Computed values

## interstitial oxygen close to the interface of o-Hf₀.₅Zr₀.₅O₂(100) with amorphous SiO₂, 0.4 Å into the orthorhombic Hf0.5Zr0.5O2 from interface 2, bonded to 1 Hf + 1 Si + 1 Zr at charge +2, bonded to 1 Hf + 1 Si + 1 Zr at charge -2
TASK results
remark: one site in one model; its rebonding leaves an atom further out short of a bond; the defect moves or rebonds away from this site; its depth differs with its charge; the same calculation in HSE06 missed its lab check
(+2/+1) charge transition level above the VBM of orthorhombic Hf₀.₅Zr₀.₅O₂: 0.28 eV